Calculated properties

Compound; Symmetry; Case; Functional; Remark; Result
double perovskite strontium nickel molybdate; I4/m; -; PBE0; not the ground state; net magnetic moment μ 0.20 μB per atom
ordered InTe₀.₂₅Se₀.₅S₀.₂₅; P3m1; -; DFT-HSE06; -; calculated smallest direct gap 1.040 eV
ordered W₀.₅Mo₀.₅S₂; Pm; -; PBE+D3(BJ); -; "shortest bond length from Mo to its first coordination sphere 2.401 Å; largest Mo–ligand distance in the first coordination shell 2.407 Å"
WHfO₅; I4mm; -; DFT-r2SCAN; -; electron effective mass m* 0.48 m_0
La₂MgO₄; I4/mmm; -; DFT-PBE; -; electron effective mass m* 0.63 m_0
InAg₅AsO₆; P312; biaxially strained by +0.5% in the (0001) plane; DFT-PBEsol; -; volume 13.3 Å³ per atom
CrTl₂O₃; Cmcm; -; PBE+U; -; volume 20.5 Å³ per atom
hcp hafnium; -; at 4.5 GPa; DFT-PBEsol; -; relative change in volume ΔV/V0 -3.614 %
fluorite-type zirconium dihydride; -; -; MACE-MPA-0 (machine-learned potential); doubtful: the cell is unstable against strain in DFT; "longitudinal acoustic velocity (polycrystalline average) 6.170 km s⁻¹; polycrystalline transverse sound velocity 2.711 km s⁻¹; elastic-constant Debye temperature TD 433.2 K"
3C-SiC; F-43m; +1% biaxial strain in the (111) plane, other dimensions held; DFT-PBEsol; -; "average nearest-neighbor distance 1.892 Å; shortest bond length from C to its first coordination sphere 1.892 Å; largest C–ligand distance in the first coordination shell 1.903 Å"
Sn3S5Se; P3m1; -0.75% biaxial strain in the (0001) plane; DFT (LDA); -; calculated smallest direct gap 1.028 eV
In₃NPAs; P3m1; -; revPBE; -; bulk modulus B 58 GPa